HISS gives a Si dangling bond (backed by two N and one O) near the interface of Si4O5N2 on Si(001) (1.9 Å into the amorphous Si4O5N2 from interface 1, total charge +1, reaction: Si-H + H on an anion → bare Si + H2) (remark: one path at one site in one model; the bonds that change differ from those named; not checked against measurements) a reverse activation energy of 1.20 eV.
r²SCAN on HSE06 geometries gives a V(Ga)-V(N) pair in α-GaN (charge +3, spin 3/2, about Cs symmetry, nucleus: N with 3 Ga at 1.93 to 1.94 Å, with the most spin, mean of 3 alike) (remark: a state with opposed spins is lower; the ground state is unsure) a ¹⁴N nuclear quadrupole coupling constant of 4.27 MHz and a net spin within the atom's Voronoi cell of 0.850 electrons.
ωB97M-V/C-PCM//B3LYP-D4 with no outer waters predicts that ligand substitution in aqueous medium ([Hf(OH)4(H2O)2] + C10H16N2O8 ⇄ [Hf(C10H12N2O8)(H2O)2] + 4 H2O) (ligand, in any protonation state: ethylenediaminetetraacetate) (remark: not checked against measurements, and ωB97M-V/SMD's mean absolute error on binding constants is 8.1 log units) has a base-10 logarithm of the equilibrium constant at 25 °C of 40.2.
ωB97M-V/SMD//B3LYP-D4 gives the Si–O bond-breaking reaction of Si(SiH3)3-OH (a cluster representing silicon) with H3PO4 in water (direct mechanism with no adduct intermediate, 3 additional explicit waters, etchant concentration 1 mol/L) (remark: this method missed its lab check) a ΔG(separated reactants → reactant complex) at 25 °C of 19.9 kJ mol⁻¹, a Gibbs energy of the transition state relative to the separated reactants (Si-O forms, Si-O breaks and H transfer, 25 °C) of 57.4 kJ/mol and a free energy of the product complex with respect to the isolated reactants at 25 °C of 7.8 kJ mol⁻¹.
PBEsol predicts that randomly placed Ni atoms on Si sites in NiSi2 [Fm-3m] (12.1 per 100 lattice sites, or 18% of the Si sites) has an atomic RMSD from ideal lattice sites of 0.16 Å and a largest principal strain against the perfect crystal at equal volume (in any cell, uncertain by up to 2 points) of 0.7 %.
optB88-vdW//PBE0-D3(BJ) gives the gas-phase reaction cod → cyclo[CCCH2CH2CHCHCH2CH2] + H2 (cod: 1,5-cyclooctadiene) (remark: not checked against measurements) an enthalpy of reaction at 298 K of 185.2 kJ mol⁻¹.
r²SCAN+rVV10 gives an O atom (in Cl3MoO; bonded to Mo, and to W of the surface) of the adsorbed product of the step MoOCl4 → MoOCl3* + Cl* on adsorbate-free W (110) facet (0.88 nm⁻² coverage) (remark: not fully relaxed in its magnetic state; the product may have lower forms) a d(O–Mo) of 1.98 Å, a bond length between adsorbate O and surface W of 1.86 Å and a Δz above the uppermost heavy atom of the adsorbate-free surface of 2.1 Å.
RPBE//rev-vdW-DF2 predicts that the elementary step CH2NC* + * → CH2* + CN* on Cu(111) (remark: not checked against measurements) has a ΔE_rxn (species adsorbed separately) of 0.50 eV.
r²SCAN + T-matrix and Boltzmann transport gives Ca(C) in diamond (C) (charge state -1, 1 unpaired electron, free-carrier scattering neglected, defect concentration 1 × 10²⁰ cm⁻³) (remark: this method missed its lab check on dopants that give free carriers; leaves out scattering by the defect's spin or reorientation) an average phonon-defect relaxation rate 1/τ at 4 THz, mass mismatch only of 0.27 ns⁻¹, an average phonon-defect relaxation rate 1/τ at 6 THz, mass mismatch only of 1.7 ns⁻¹, an average phonon-defect relaxation rate 1/τ at 8 THz, mass mismatch only of 8.1 ns⁻¹, an average phonon-defect relaxation rate 1/τ at 12 THz, mass mismatch only of 160 ns⁻¹, an average phonon-defect relaxation rate 1/τ at 16 THz, mass mismatch only of 130 ns⁻¹ and an average phonon-defect relaxation rate 1/τ at 24 THz, mass mismatch only of 70 ns⁻¹.
ωB97X-D3(BJ) gives gas-phase SiH4 activation by RhCl(CO) through oxidative addition to yield RhH(SiH3)Cl(CO) a distance in the product between the formerly bonded Si and H atoms of 2.50 Å, a Mayer bond order (MBO) of the cleaved Si–H bond in the product of 0.07, an interatomic distance R(Rh-Si) of the newly created bond in the product of 2.28 Å, a Rh-Si Mayer BO (bond formed, product) of 1.02, an interatomic distance R(Rh-H) of the newly created bond in the product of 1.51 Å and a Rh-H Mayer BO (bond formed, product) of 0.92.
ωB97M-V//ωB97X-D3(BJ) predicts that the gas-phase electron–RhOI2 collision process yielding the RhOI⁺ fragment ion, a neutral I atom and 2 free electrons (remark: not checked against measurements; unsure, as CCSD(T) disagrees; includes a large, rough spin-orbit shift; a ground state's spin is unsure) has an E_th (thermochemical, 0 K) of 10.77 eV.
r2SCAN gives an unsupported (100) film with a thickness of 1.75 nm, made of CoSi [P213, no. 198] (32 atomic layers, both surfaces Co/Si-terminated and cleaved 0.87 Å above the next Co/Si layer) (remark: magnetic here, unlike the bulk, perhaps spuriously; functionals differ widely on its moments) a N(E_F) of 0.266 states/(eV atom).
r²SCAN + Landauer transport predicts that the hcp Ru(0001) / L12 Al3Lu(111) junction (bottom-up sequence, lattice matching 13:3 (surface cells), largest strain 2.3%, in-plane rotation of close-packed rows 16° per successive crystal) (remark: this method missed its lab check on sharp joins of pure metals; an idealized interface) has a resistance-area product of 1.59 fΩ m², a mean reflection coefficient for electrons arriving from the bottom Ru layer of 78.6 %, a R̄ (incident from the upper Al3Lu) of 34.7 % and an area-normalised Landauer conductance, G/A of 0.3556 ×10¹⁵ S/m².
r²SCAN+rVV10 gives the reaction Si-O + H2O → Si-OH + H-O of one molecule with one Si-O bond in non-crystalline Si2N2O (product of attack on Si bonded to 1 O and 3 N at one representative 1.64 Å bond, displacing O bonded to 2 Si at 128° to that bond) (remark: a learned potential made the glass; other bonds change too; the attacked bond doesn't fully break) a separation between the Si under attack and the departing O of 1.83 Å, a distance between the attacked Si and the O of the molecule of 1.77 Å, a distance between the O of the molecule and the transferred H of 3.04 Å and an internuclear distance r from the migrating H to the leaving-group O of 0.97 Å.
B3LYP-D4/C-PCM predicts that Ge-Si bond breaking by HF2⁻(aq) in SiGe modeled as a GeH(SiH3)F-SiH3 cluster (extra explicit waters: 3, etchant: 1 M, mechanism: associative) (remark: this method missed its lab check; rough, as its top isn't a saddle; ωB97M-V's barriers for Ge and SiGe are far above those from measured etch rates) has a ΔG at 25 °C from the lower to the upper of the two points defining the ωB97M-V barrier of 168.2 kJ mol⁻¹.
PBE0-D3(BJ)//ωB97X-D3(BJ) gives the process GeO(OH)(g) + e⁻ → Ge(OH)(g) + O⁺(g) + 2e⁻ (remark: not checked against measurements) an E_th (thermochemical, 0 K) of 17.89 eV.